crystal; case; functional; remark; result
clean (-111) face of HfO2 in the monoclinic phase; "surface Hf atom (bonded to 6 O, and to N of the adsorbate; 1.1 Å below the adsorbate-free surface's top heavy atom) beside intact adsorbed SiMe3(NHSiMe3), coverage 0.76 per nm²"; HSE06 ΔSCF on r2SCAN+rVV10 geometries; "its lab check passed, but had no case like this; at best metastable, as a reacted form is lower; less sure for a transition metal in a compound"; Hf 4f7/2 binding energy shift relative to the substrate peak 0.19 eV
non-crystalline SiO2 carrying 4.1 OH per nm² of surface; "Hf atom (in C11H24HfN3; bonded to 3 N and 5 C, and to O of the surface) of reacted HfCp(NMe2)3 (turned into C11H24HfN3 (with H from the slab, on O)), coverage 0.69 per nm²"; HSE06 ΔSCF on r2SCAN+rVV10 geometries; "not checked against measurements; one small patch, and a learned potential made the glass; the surface is metastable, as it has a lower form; other products may be lower; less sure for a transition metal in a compound"; Hf 4f7/2 CLS (reference: Hf coordinated to 3 N and 5 C in a free CpHf(NMe2)3 molecule) 0.77 eV
hydroxylated α-Al2O3(1-102) substrate with 4.1 × 10¹⁴ terminal and 4.1 × 10¹⁴ bridging OH groups per cm²; "Hf atom (in Cl3Hf; bonded to 3 Cl, and to 3 O of the surface) of the adsorbed product of the step O-H* + HfCl4 → O-HfCl3* + HCl, coverage 0.82 per nm²"; HSE06 ΔSCF on r2SCAN+rVV10 geometries; "not checked against measurements; the product may have lower forms; less sure for a transition metal in a compound"; ΔEB(Hf 4f7/2) relative to Hf bound to 4 Cl in HfCl4(g) -1.69 eV